* TiICl2 [P-1]: r2SCAN+U+rVV10 Γ_4ph/Γ_total of heat-carrying phonons at 300 K (r2SCAN+U, BTE) 10.3 %, phonon mean free path at 50% cumulative lattice thermal conductivity at 300 K (BTE, r2SCAN+U) 22.7 nm
* cesium telluride (Cs2Te5) [Cmcm], (110) face: r2SCAN meta-GGA specific surface energy 0.1 J/m²
* NiAsO3 [P-31m]: r2SCAN+U theoretical Kane energy parameter of the lowest vertical band-to-band transition 0.00 eV, theoretical absorption onset relative to the band gap 0.68 eV, refractive-index anisotropy at 589 nm 0.220, refractive index at 589 nm 2.19
* nickel vanadium oxide (NiV3O8) [P1]: Boltzmann equation in r2SCAN+U wave-like tunneling fraction of the lattice thermal conductivity at 300 K from the Boltzmann transport equation with r2SCAN+U 11.86 %, average phonon linewidth-to-frequency ratio at 300 K from the Boltzmann transport equation with r2SCAN+U 3.26 %